DFT results

- CaRhP (Pnma): BEEF-vdW net moment 0.00 μB/atom
- orthorhombic Na<sub>2</sub>Tl (#63): r2SCAN meta-GGA net moment 0.00 μB/atom
- rhombohedral NaTaWB<sub>6</sub> (#160): r2SCAN meta-GGA net moment 0.00 μB/atom
- orthorhombic Tl<sub>4</sub>BaV<sub>2</sub>O<sub>8</sub> (#36): r2SCAN meta-GGA net moment 0.00 μB/atom
- cubic Ca<sub>3</sub>YbS<sub>4</sub> (#221): r2SCAN meta-GGA net moment 0.00 μB/atom
- Hf2In5 (P4/mbm): r2SCAN meta-GGA net moment 0.00 μB/atom
- tetragonal Sn<sub>2</sub>PoTe (#123): r2SCAN meta-GGA net moment 0.00 μB/atom
- cubic Ca<sub>2</sub>HgGa (#225): r2SCAN meta-GGA net moment 0.00 μB/atom
- hexagonal Sc<sub>6</sub>IrTe<sub>2</sub> (#189): DFT (PBEsol) net moment 0.00 μB/atom
- Mg2RuH6 (C2/m): r2SCAN meta-GGA net moment 0.00 μB/atom
- LiNiO2 (P21/c): r2SCAN+U net moment 0.25 μB/atom
- cubic CaPdH (#198): DFT (PBEsol) net moment 0.00 μB/atom
- rhombohedral TeI (#166): optB86b-vdW net moment 0.00 μB/atom
- rhombohedral Ba<sub>2</sub>Pt<sub>3</sub>O<sub>8</sub> (#166): r2SCAN meta-GGA net moment 0.00 μB/atom
- trigonal Pr<sub>6</sub>O<sub>7</sub>Se<sub>2</sub> (#157): r2SCAN meta-GGA (remark: 4f moments left out) net moment 0.00 μB/atom
- orthorhombic BaLuCuS<sub>3</sub> (#63): r2SCAN+rVV10 net moment 0.00 μB/atom
- monoclinic Rb<sub>2</sub>LiPS<sub>4</sub> (#15): r2SCAN meta-GGA net moment 0.00 μB/atom
- monoclinic PbHgI<sub>4</sub> (#8): optB86b-vdW net moment 0.00 μB/atom
- tetragonal BaBiPoTe<sub>2</sub> (#129): r2SCAN+rVV10 net moment 0.00 μB/atom
- SrNb2O6 (C2/m): DFT (PBEsol) net moment 0.00 μB/atom
- tetragonal NaTl<sub>2</sub>Sn (#123): r2SCAN meta-GGA net moment 0.00 μB/atom
- V3Rh (R-3m): r2SCAN+rVV10 net moment 0.00 μB/atom
- tetragonal ThIr<sub>3</sub>P (#107): DFT (PBEsol) net moment 0.00 μB/atom
- orthorhombic CuHgSBr (#51): r2SCAN+D4 net moment 0.00 μB/atom